{"formula": "amorphous C96H54 (a-C:H, [H] = 36 at.%)", "case": "reaction C=C + HF → C(F)-CH of one molecule with one C=C bond, at one 1.32 Å bond picked as typical, with the attacked C bonded to 3 C, and the double bond's other C to 3 C at angles of 116° and 126° to the bond, in the product", "xc": "r²SCAN+rVV10", "remark": "the glass is a bond-switching model", "distance from the attacked C to the double bond's other C [Å]": 1.51, "r(C_attacked–F_molecule) [angstrom]": 1.44, "F–H distance (F from the molecule, H the transferred atom) [angstrom]": 1.99, "distance from the double bond's other C to the transferred H [Å]": 1.09}